Nb-Al compound NbAl in Cmcm, No. 63 by PET-OMat-S (machine-learned potential) (remark: without LO-TO splitting) => highest phonon wavenumber at q = 0 (without LO–TO splitting) 457 cm⁻¹
CaMg3P2N6 in P1 by LDA => conduction-band effective mass 0.47 m_0
SiGeO4 in P1, No. 1, +0.5% (100) biaxial strain by MACE-MPA-0 (machine-learned potential) => energy relative to the unstrained structure 0.178 meV atom⁻¹, mean in-plane stress σ_∥ (positive = tensile) 0.395 GPa
lanthanum copper phosphide LaCu2P2 in I4/mmm, No. 139 by PET-OMat-S (machine-learned potential) => volume per atom 17.0 Å³ per atom
MoOBr2Cl2 in P1, No. 1 by DD-PBE0 => computed VBM–CBM gap 1.80 eV
HgTl2SiSe4 in I-42m, No. 121, shear strain of +1.2% between the [110] and [001] directions by HSE06 (remark: without LO-TO splitting) => highest phonon wavenumber at q = 0 (without LO–TO splitting) 408 cm⁻¹
Na2Cs2SeIBr in I4mm, No. 107 by PBEsol => computed VBM–CBM gap 2.33 eV
SrPd3Au2 in P6/mmm by r2SCAN => ρ_0λ along c 13.05 10⁻¹⁶ Ω m²
Pd-Ag-Al compound Pd2Ag2Al in I4/mmm, No. 139, shear strain of +1.5% between the [100] and [001] directions by PET-OMat-S (machine-learned potential) => energy relative to the unstrained structure 0.605 meV atom⁻¹, shear stress 0.809 GPa
Mg-Cd-Pt-Au compound Mg5CdPt4Au2 in I4/mmm, No. 139, at 5 GPa by LDA => electronic DOS in a window of about ±0.4 eV centered on the Fermi energy 0.234 states/eV per atom
indium gallium aluminum phosphide In2GaAl2P5 in I-4m2, No. 119 by r2SCAN => shear sound speed (polycrystalline) 3.439 km s⁻¹, θ_D from the mean sound velocity 404.0 K
MgCu2Se2 in R-3m by PET-OMAD-S (machine-learned potential) (remark: without LO-TO splitting) => highest phonon wavenumber at q = 0 (without LO–TO splitting) 305 cm⁻¹
Pt-Cu compound Pt2Cu3 in R-3m, No. 166, -1.2% (0001) biaxial strain by MEAM (force field) => energy relative to the unstrained structure 3.972 meV atom⁻¹, mean in-plane stress σ_∥ (positive = tensile) -4.061 GPa
indium gallium aluminum nitride In3GaAl2N6 in P3m1, No. 156, -1.2% (0001) biaxial strain by PET-OMAD-S (machine-learned potential) => volume per atom 12.9 Å³ per atom
TlSe-type GaInTe2 in I4/mcm, No. 140 by PET-MAD-S 1.6 (machine-learned potential) (remark: without LO-TO splitting) => highest phonon wavenumber at q = 0 (without LO–TO splitting) 229 cm⁻¹
lanthanum copper tin selenide La3CuSnSe7 in P6_3, No. 173, -1.2% (0001) biaxial strain by r2SCAN => static dielectric constant ε_0 16.5
titanium tantalum antimonide TiTaSb in I4/mmm, No. 139, shear strain of +5.4% between the [001] and [110] directions by HSE06 => electronic DOS in a window of about ±0.2 eV centered on the Fermi energy 0.414 states/eV per atom, energy relative to the unstrained structure 6.534 meV atom⁻¹, shear stress 2.019 GPa
AlIn2NSb2 in P3m1, No. 156, at 4 GPa by LDA => computed VBM–CBM gap 0.00 eV
lanthanum cobalt lead silicide La2Co2PbSi in P4mm, No. 99, fixed La2Co2GeSi cell by PBEsol+SOC => electronic DOS in a window of about ±0.2 eV centered on the Fermi energy 0.622 states/eV per atom, maximum local spin moment 0.420 μ_B, highest atom-resolved orbital moment m_L in absolute value 0.030 μ_B
Cu2AgAsTe4 in I-42m, No. 121 by MACE-MPA-0 (machine-learned potential) => volume per atom 28.9 Å³ per atom
TaZr3C2N2 in R-3m, No. 166, +3% (0001) biaxial strain by LDA => electronic DOS in a window of about ±0.2 eV centered on the Fermi energy 0.318 states/eV per atom
Nb-Co-Cu compound Nb3Co4Cu in I4/mmm, No. 139 by PBEsol (remark: without LO-TO splitting) => highest phonon wavenumber at q = 0 (without LO–TO splitting) 278 cm⁻¹
Nb2WTiC4 in Cm by r2SCAN => formation energy per atom -0.24 eV per atom
Zr-Hg compound Zr5Hg in P4/mmm, No. 123 by HSE06 => K_0 95 GPa